Simulation summary

formula & system & functional & remark & result \\
\hline
α-cristobalite SiO2(101) with a single-silanol density of 4.9 nm⁻² & reaction Sn-O-H* + SiCl4 → Sn-O-SiCl3* + HCl (next cycle's ligand exchange; following O-H* + SnCl4 → O-SnCl3* + HCl and then O-SnCl3* + H2O → O-SnCl2(OH)* + HCl and then O-SnCl2(OH)* + H2O → O-SnCl(OH)2* + HCl and then O-SnCl(OH)2* + H2O → O-Sn(OH)3* + HCl; the grafted Sn is bonded to one O and one OH of the surface), 1.63 nm² supercell & r2SCAN+rVV10 & the starting surface has a lower form & TS bond length of the new H-Cl bond 1.92 Å; TS bond length of the new Si-O bond 1.71 Å; TS bond length of the scissile O-H bond 1.02 Å; TS bond length of the scissile Si-Cl bond 2.59 Å \\
adsorbate-free Pt(111) & reaction Cl* + H* → HCl (ligand's removal by adsorbed hydrogen; following HCl → Cl* + H*), 1.07 nm² surface cell & r2SCAN+rVV10 & its electronic state is in doubt & d(H–Cl) at the TS (bond formed) 1.34 Å; length of the shortest of 3 scissile H–Pt bonds in the TS geometry 3.20 Å; TS bond length r(H–Pt), longest of 3 bonds broken in the reaction 5.51 Å; length of the shortest of 3 scissile Cl–Pt bonds in the TS geometry 2.70 Å; TS bond length r(Cl–Pt), longest of 3 bonds broken in the reaction 3.72 Å; lower bound on the imaginary frequency of the transition state 64 cm-1 \\